Computed values

DD-RSH-CAM predicts that a Pd atom occupying a Zn lattice site (PdZn) in zinc-blende ZnS (space group No. 216) has a PL FWHM (300 K, hole capture, initial charge -1) of 0.33 eV.
DFT-HSE06 predicts that a Bi atom occupying an In lattice site (BiIn) in Al$_{3}$InP$_{4}$ (space group No. 215) (an ordered alloy) has a PL FWHM (300 K, hole capture, initial charge 0) of 0.24 eV.
DFT-HSE06 predicts that a Ti atom occupying a Ge lattice site (TiGe) in Ge$_{4}$SeS$_{3}$ (space group No. 2) (an ordered alloy, on the 2i site with 3 S neighbours at a mean 2.44 Å) (remark: this method missed its lab check on levels) has a full width at half maximum of the emission band at 300 K for electron capture at charge +1 of 0.27 eV.
DFT-HSE06 predicts that an interstitial Pd atom (Pd$_\text{i}$) in LiNbO3-type TaLiO$_{3}$ (remark: a lower state may be missing; a charge may not be stable; the guest may have taken a host atom's site; this method missed its lab check on levels) has a full width at half maximum of the emission band at 300 K for electron capture at charge +3 of 0.82 eV.